| compound | symmetry | system | method | remark | result | experiment |
|---|---|---|---|---|---|---|
| InNiO3 | R3c | - | r2SCAN | - | net spin moment 0.2 μB/atom | - |
| Na2CdTiO4 | I-4 | - | r2SCAN+D3(BJ)-ATM | - | E_form -2.3 eV per atom | - |
| CoAl6Si2 | P31m | neutral vacancy on the Si sublattice (V_Si), 27-atom host supercell | HSE06 | - | density of states N(E) averaged over approximately E_F ± 0.4 eV 0.258 states/eV per atom | - |
| Sr2Bi2O2Te3 | C2/m | neutral He at an interstitial site (He_i), 27-atom supercell, referenced to the pure elements | PBEsol | - | formation energy 0.7 eV | - |
| ordered Hf0.75Zr0.25PdGe | Cm | - | PET-OMAD-S (machine-learned potential) | - | E_form -0.8 eV per atom | - |
| OsSbTe | P2_1/c | (001) face, 9.2 Å thick film | r2SCAN | doubtful | E_vac − E_F 4.7 eV | - |
| HfSn3O8 | Cm | neutral vacancy on the O sublattice (V_O) (site 6 of 8), 36-atom host supercell | HSE06 | - | mean outward relaxation of the nearest neighbours around the defect -0.007 angstrom; largest displacement of a host atom 0.200 angstrom | - |
| Zr4Al | I4/m | (110) surface, 5.0 Å film | HSE06 | - | computed VBM–CBM gap 0.0 eV | - |
| Ba2HfS2Se2 | I4/mmm | - | r2SCAN+rVV10 | doubtful | hole effective mass m_h* harmonically averaged over directions 0.609 m₀ | - |
| ordered GeSe0.25Te0.75 | Cm | substitutional P on the Se site (P_Se), substitution level 1/4 | r2SCAN | - | lattice constant a 7.705 angstrom; lattice constant b 4.066 angstrom; cell length c 13.89 angstrom; average nearest-neighbor distance at the 6-coordinate dopant site 2.750 angstrom; volume change per atom -1.938 % | - |
| ordered Sn0.25Ge0.75 | C2/m | neutral Sn antisite on the Ge site (Sn_Ge) (site 6 of 6), 32-atom host supercell | r2SCANh | - | computed HOMO-LUMO gap 0.138 eV | - |
| tetragonal CaCl2 | - | (101) face, 13.9 Å thick film | HSEsol | - | computed minimum direct band gap 6.323 eV | bulk CaCl2 (Pnnm): band gap = 10.5 eV (single crystal, XPS and quantum yield) |